{"formula": "cubic C27Si26Sn", "sg": "F-43m", "xc": "r2SCANh", "calculated band gap [eV]": 2.25}